DFT results

formula & space group & functional & remark & alloy formation enthalpy from the P4/mmm parent compounds Li$_{2}$HfZn$_{3}$ and Li$_{2}$HfIn$_{3}$ [meV per atom] \\
\hline
tetragonal InZn$_{2}$HfLi$_{2}$ & No. 139 & PBEsol & doubtful & 4.310 \\